{"compound": "Mo3S3Br", "space_group": "R-3", "system": "r²SCAN geometry", "method": "r2SCAN + spin-orbit coupling + Boltzmann transport with a constant relaxation time", "remark": "the same calculation in r2SCAN missed its lab check on Hall coefficients for a constant mean free path; a component's sign depends on the scattering that is assumed", "ordinary Hall effect (OHE) coefficient in a weak a-axis magnetic field at 295 K (negative for electrons) [×10⁻¹⁰ m³/C]": 6.00, "low-field ordinary Hall coeff. (295 K, B ∥ c, n-type negative) [×10⁻¹⁰ m³/C]": 6.10, "orientationally averaged weak-field ordinary Hall coefficient at 295 K [×10⁻¹⁰ m³/C]": 6.04}